When La₂SrS₂F₄ (space group I4/mmm) is calculated with DFT (PBEsol), the elastic constant C13 is 66.56 GPa, the elastic constant C33 is 142.1 GPa, the elastic constant C44 is 48.12 GPa, the Poisson's ratio (Hill average) is 0.284, the longitudinal speed of sound in a polycrystal is 5.428 km/s and the transverse speed of sound in a polycrystal is 2.982 km/s. We ran r2SCAN+D3(BJ) on ordered Sc₂Se₁.₅Te₁.₅ (space group R3̄m) (ε_biax = -1.5% in the (0001) plane) and found that its hole mass (harmonic mean over directions) is 0.316 m_e, its energy relative to the unstrained cell is 4.368 meV/atom and its mean in-plane stress, positive in tension is -1.699 GPa. We ran GAM on Ni₂Co₃GeSi₄ (space group Amm2) and found that its volume is 10.6 Å³ per atom. We ran MACE-MPA-0 (machine-learned potential) on MnPbNaH₆ (space group F4̄3m) and found that its longitudinal speed of sound in a polycrystal is 3.320 km/s, its transverse speed of sound in a polycrystal is 1.859 km/s and its elastic Debye temperature is 278.4 K. When Pd₇Ir (space group Fm3̄m) is calculated with SevenNet-l3i5 (machine-learned potential) (remark: without LO-TO splitting), the highest zone-center phonon is 205 cm⁻¹. We ran r2SCAN meta-GGA on Os₂B₃ (space group P6₃/mmc) and found that its formation energy is -0.27 eV per atom. When C2Cl4N3As (space group Cmcm) (on the lattice of C2Cl4N3P) is calculated with rVV10, the computed band gap is 2.37 eV. When ordered AgSnSi₀.₅Ge₀.₅Se₄ (space group C2) (ε_biax = -1% in the (010) plane) is calculated with r2SCAN meta-GGA, the lattice constant a is 8.791 Å, the lattice constant b is 10.69 Å, the lattice constant c is 8.742 Å, the density is 4.795 g/cm³, the mean distance to the nearest neighbour is 2.427 Å and the shortest distance from Ge to its first shell of neighbours is 2.369 Å.